Computed values

## IrRhAl2 (110) surface (No. 225), 4.2 Å film
HSE06 results
density of states within about 0.2 eV of the Fermi level: 0.443 states/eV per atom